1. NbSe2 in P63/mmc, neutral H interstitial, 24-atom cell, Nb-rich: PET-MAD-S 1.6 (machine-learned potential) (remark: doubtful: it includes the strain energy of another functional's geometry) defect formation energy -0.37 eV
2. InGaO3 in R-3, neutral antisite Ga on the In sublattice, 40-atom supercell, referenced to the pure elements: PBEsol defect formation energy -0.47 eV
3. LuScSi2O7 in C2, neutral O vacancy (site 3 of 4), 33-atom cell, from the pure elements: PBE defect formation energy 5.35 eV
4. Ba2TiSnO6 in Fm-3m, neutral vacant O site, 30-atom supercell, referenced to the pure elements: PBEsol defect formation energy 3.79 eV